First-principles data

| Formula | Space group | Case | Theory | Remark | Result |
|---|---|---|---|---|---|
| beta-Si₃N₄ | - | (Hᵢ + V_N) complex, charge +1, spin 1/2, on the N site with 3 Si at a mean 1.73 Å, about Cs symmetry, nucleus: N with 3 Si at 1.71 to 1.74 Å, 3.8 Å from the atom with the most spin, mean of 2 alike | HSE06 | this charge is never the stable one | ¹⁴N Fermi contact hyperfine constant 7.79 MHz; ¹⁴N dipolar HFCC A_dip (A∥ = A_iso + 2A_dip) 1.29 MHz; ¹⁴N nuclear quadrupole coupling constant -2.21 MHz; electric field gradient asymmetry parameter 0.15; spin density integrated over the atom's Voronoi cell 0.023 electrons; site-projected net spin of s character (PAW sphere) 0.003 electrons |
| wurtzite GaN | P6₃mc | Ga_N, charge -1, spin 1/2, about Cs symmetry, nucleus: N with 4 Ga at 1.92 to 1.96 Å, 3.28 Å from the atom with the most spin, mean of 4 alike | r2SCAN on HSE06 geometries | in a test radical the isotropic part was over 25% off the all-electron value | ¹⁴N Fermi contact hyperfine constant 18.0 MHz; ¹⁴N dipolar HFCC A_dip (A∥ = A_iso + 2A_dip) 2.71 MHz |